Calculated properties

HSE06@PBE predicts that Cd2ZnTe3 [Cm] (+0.5% uniaxial strain along [001]) has a calculated band gap of 1.30 eV.
SCAN gives In3N2As [Imm2] a density of states within about 0.2 eV of the Fermi level of 0.077 states/eV per atom.